Computed values

r²SCAN run on tetragonal ScTiS (space group P4/nmm, #129) finished: shear modulus = 65.7 GPa, modulus of elasticity = 162 GPa, Poisson's coefficient ν = 0.23, mass density = 3.80 g cm⁻³, hydrostatic bulk modulus = 101 GPa, elastic anisotropy index Aᵁ = 0.71
r²SCAN run on orthorhombic Ni5Zn3 (space group Cmmm, #65) finished: shear modulus = 68.3 GPa, modulus of elasticity = 182 GPa, Poisson's coefficient ν = 0.33, mass density = 9.01 g cm⁻³, hydrostatic bulk modulus = 180 GPa, elastic anisotropy index Aᵁ = 3.0
r2SCAN+rVV10 run on monoclinic BaAg2SiTe2Se2 (space group C2, #5) finished: shear modulus = 13.9 GPa, modulus of elasticity = 37.0 GPa, Poisson's coefficient ν = 0.33, mass density = 5.76 g cm⁻³, hydrostatic bulk modulus = 32.2 GPa, elastic anisotropy index Aᵁ = 1.1
r²SCAN run on tetragonal Mn2CoNi9 (space group P4/mmm, #123) finished: shear modulus = 96.9 GPa, modulus of elasticity = 249 GPa, Poisson's coefficient ν = 0.28, mass density = 8.76 g cm⁻³, hydrostatic bulk modulus = 190 GPa, elastic anisotropy index Aᵁ = 1.2
r²SCAN run on Ti2BiSb3 (space group Fmm2) finished: shear modulus = 49.4 GPa, modulus of elasticity = 125 GPa, Poisson's coefficient ν = 0.27, mass density = 8.31 g cm⁻³, hydrostatic bulk modulus = 89.9 GPa, elastic anisotropy index Aᵁ = 0.42
r²SCAN run on triclinic AgGa6Sn (space group P-1, #2) finished: shear modulus = 16.5 GPa, modulus of elasticity = 45.2 GPa, Poisson's coefficient ν = 0.37, mass density = 6.85 g cm⁻³, hydrostatic bulk modulus = 58.6 GPa, elastic anisotropy index Aᵁ = 2.3
r²SCAN run on monoclinic Na2MgGeO4 (space group Pc, #7) finished: shear modulus = 32.8 GPa, modulus of elasticity = 85.8 GPa, Poisson's coefficient ν = 0.31, mass density = 3.22 g cm⁻³, hydrostatic bulk modulus = 73.2 GPa, elastic anisotropy index Aᵁ = 0.60
r²SCAN run on Zr6ZnBi2 (space group P-62m) finished: shear modulus = 58.2 GPa, modulus of elasticity = 148 GPa, Poisson's coefficient ν = 0.27, mass density = 8.36 g cm⁻³, hydrostatic bulk modulus = 107 GPa, elastic anisotropy index Aᵁ = 0.15
r²SCAN run on orthorhombic TaW2Si6 (space group C222, #21) finished: shear modulus = 169 GPa, modulus of elasticity = 404 GPa, Poisson's coefficient ν = 0.20, mass density = 9.68 g cm⁻³, hydrostatic bulk modulus = 221 GPa, elastic anisotropy index Aᵁ = 0.03
r²SCAN run on monoclinic Cu3SiSe2S2 (space group C2, #5) finished: shear modulus = 30.0 GPa, modulus of elasticity = 80.1 GPa, Poisson's coefficient ν = 0.34, mass density = 4.84 g cm⁻³, hydrostatic bulk modulus = 82.0 GPa, elastic anisotropy index Aᵁ = 0.98
r²SCAN run on monoclinic Cs2GaH3P4O14 (space group P21/c, #14) finished: shear modulus = 17.2 GPa, modulus of elasticity = 43.4 GPa, Poisson's coefficient ν = 0.26, mass density = 3.36 g cm⁻³, hydrostatic bulk modulus = 28.8 GPa, elastic anisotropy index Aᵁ = 0.83
r2SCAN+U run on NiPdO3 (space group Imm2) finished: shear modulus = 65.9 GPa, modulus of elasticity = 174 GPa, Poisson's coefficient ν = 0.32, mass density = 6.45 g cm⁻³, hydrostatic bulk modulus = 156 GPa, elastic anisotropy index Aᵁ = 2.2
r²SCAN run on CaNiSn3 (space group Cmmm) finished: shear modulus = 34.8 GPa, modulus of elasticity = 89.0 GPa, Poisson's coefficient ν = 0.28, mass density = 6.31 g cm⁻³, hydrostatic bulk modulus = 65.1 GPa, elastic anisotropy index Aᵁ = 0.52
r²SCAN run on AgCu2PSe4 (space group I-42m) finished: shear modulus = 19.7 GPa, modulus of elasticity = 53.7 GPa, Poisson's coefficient ν = 0.36, mass density = 5.55 g cm⁻³, hydrostatic bulk modulus = 63.9 GPa, elastic anisotropy index Aᵁ = 0.77
r²SCAN run on hexagonal AuGaO2 (space group P63/mmc, #194) finished: shear modulus = 60.2 GPa, modulus of elasticity = 162 GPa, Poisson's coefficient ν = 0.35, mass density = 10.3 g cm⁻³, hydrostatic bulk modulus = 173 GPa, elastic anisotropy index Aᵁ = 2.5
r2SCAN+rVV10 run on cubic La3BiO (space group Pm-3m, #221) finished: shear modulus = 29.0 GPa, modulus of elasticity = 77.3 GPa, Poisson's coefficient ν = 0.33, mass density = 8.29 g cm⁻³, hydrostatic bulk modulus = 77.4 GPa, elastic anisotropy index Aᵁ = 0.03
r2SCAN+rVV10 run on hexagonal Ni2SbTe2 (space group P63/mmc, #194) finished: shear modulus = 26.1 GPa, modulus of elasticity = 67.4 GPa, Poisson's coefficient ν = 0.29, mass density = 7.88 g cm⁻³, hydrostatic bulk modulus = 42.7 GPa, elastic anisotropy index Aᵁ = 1.3
r²SCAN run on AgAuBi (space group P4/nmm) finished: shear modulus = 17.8 GPa, modulus of elasticity = 50.1 GPa, Poisson's coefficient ν = 0.40, mass density = 12.9 g cm⁻³, hydrostatic bulk modulus = 87.0 GPa, elastic anisotropy index Aᵁ = 0.70
r²SCAN run on orthorhombic TaCo2B3 (space group Pnma, #62) finished: shear modulus = 193 GPa, modulus of elasticity = 474 GPa, Poisson's coefficient ν = 0.23, mass density = 10.4 g cm⁻³, hydrostatic bulk modulus = 290 GPa, elastic anisotropy index Aᵁ = 0.11
r2SCAN+U run on orthorhombic Mg3Cr2O8 (space group C2221, #20) finished: shear modulus = 67.0 GPa, modulus of elasticity = 170 GPa, Poisson's coefficient ν = 0.27, mass density = 3.58 g cm⁻³, hydrostatic bulk modulus = 120 GPa, elastic anisotropy index Aᵁ = 0.06
r2SCAN+U run on thallium jarosite (TlFe3(SO4)2(OH)6) finished: shear modulus = 35.4 GPa, modulus of elasticity = 86.0 GPa, Poisson's coefficient ν = 0.21, mass density = 4.00 g cm⁻³, hydrostatic bulk modulus = 44.7 GPa, elastic anisotropy index Aᵁ = 0.83
r²SCAN run on Y6Al2SiS14 (space group P3) finished: shear modulus = 33.1 GPa, modulus of elasticity = 85.2 GPa, Poisson's coefficient ν = 0.29, mass density = 3.66 g cm⁻³, hydrostatic bulk modulus = 65.7 GPa, elastic anisotropy index Aᵁ = 1.1; vs measured: Al0.50Y3(Si0.50Al0.50)S7 (alloy, hexagonal, P63): density = 3.712 g/cm³ (single crystal, calculated from X-ray cell)
r2SCAN+rVV10 run on rhombohedral Ti2Se2S (space group R-3m, #166) finished: shear modulus = 32.3 GPa, modulus of elasticity = 80.2 GPa, Poisson's coefficient ν = 0.24, mass density = 4.96 g cm⁻³, hydrostatic bulk modulus = 45.3 GPa, elastic anisotropy index Aᵁ = 2.5
r2SCAN+U run on monoclinic TlMnF4 (space group C2/c, #15) finished: shear modulus = 16.2 GPa, modulus of elasticity = 42.4 GPa, Poisson's coefficient ν = 0.31, mass density = 6.14 g cm⁻³, hydrostatic bulk modulus = 37.3 GPa, elastic anisotropy index Aᵁ = 4.4
r2SCAN+rVV10 run on orthorhombic ordered Mg0.5Hg0.5Se (space group Pmn21, #31) finished: shear modulus = 14.6 GPa, modulus of elasticity = 40.0 GPa, Poisson's coefficient ν = 0.37, mass density = 5.79 g cm⁻³, hydrostatic bulk modulus = 51.1 GPa, elastic anisotropy index Aᵁ = 1.4
r²SCAN run on SrPdPt (space group Imma) finished: shear modulus = 43.7 GPa, modulus of elasticity = 116 GPa, Poisson's coefficient ν = 0.33, mass density = 10.7 g cm⁻³, hydrostatic bulk modulus = 110 GPa, elastic anisotropy index Aᵁ = 0.22
r2SCAN+rVV10 run on trigonal ordered Hg0.5Cd0.5Te (space group P3m1, #156) finished: shear modulus = 12.9 GPa, modulus of elasticity = 35.2 GPa, Poisson's coefficient ν = 0.36, mass density = 6.80 g cm⁻³, hydrostatic bulk modulus = 42.6 GPa, elastic anisotropy index Aᵁ = 0.34
r²SCAN run on orthorhombic BaMgPdGa2 (space group Imm2, #44) finished: shear modulus = 23.0 GPa, modulus of elasticity = 60.7 GPa, Poisson's coefficient ν = 0.32, mass density = 5.92 g cm⁻³, hydrostatic bulk modulus = 56.3 GPa, elastic anisotropy index Aᵁ = 0.68
r2SCAN+rVV10 run on rhombohedral CaSn(H2PO2)6 (space group R-3, #148) finished: shear modulus = 10.3 GPa, modulus of elasticity = 25.6 GPa, Poisson's coefficient ν = 0.25, mass density = 2.39 g cm⁻³, hydrostatic bulk modulus = 16.4 GPa, elastic anisotropy index Aᵁ = 1.3
r²SCAN run on Ca3Ga3Ge3O14 (space group P321) finished: shear modulus = 37.3 GPa, modulus of elasticity = 101 GPa, Poisson's coefficient ν = 0.35, mass density = 4.49 g cm⁻³, hydrostatic bulk modulus = 111 GPa, elastic anisotropy index Aᵁ = 0.43
r2SCAN+rVV10 run on monoclinic Ba2SrGa2As4 (space group C2/m, #12) finished: shear modulus = 23.8 GPa, modulus of elasticity = 60.4 GPa, Poisson's coefficient ν = 0.27, mass density = 5.31 g cm⁻³, hydrostatic bulk modulus = 42.8 GPa, elastic anisotropy index Aᵁ = 0.46
r²SCAN run on orthorhombic Ti2Rh (space group Cmcm, #63) finished: shear modulus = 66.5 GPa, modulus of elasticity = 176 GPa, Poisson's coefficient ν = 0.33, mass density = 7.21 g cm⁻³, hydrostatic bulk modulus = 167 GPa, elastic anisotropy index Aᵁ = 0.34; vs measured: Ti2Rh (phase not stated): density = 6.76 g/cm³